First-principles data

rev-vdW-DF2//r2SCAN+rVV10 run on α-cristobalite SiO2(101) with 4.9 F per nm², ligand transfer F* + B(CH3)3 → CH3* + BF(CH3)2, which hands CH3 to a top Si atom (originally bonded to 3 O and 1 F), 1.63 nm² cell (remark: r2SCAN+rVV10 missed its lab check on barriers) finished: activation barrier (from the adsorbed state) = 1.76 eV, transition-state energy (relative to the separated reactants) = 1.50 eV, reverse barrier (from the adsorbed products) = 2.08 eV, overall barrier (largest rise from any state to a later one, desorption included) = 1.76 eV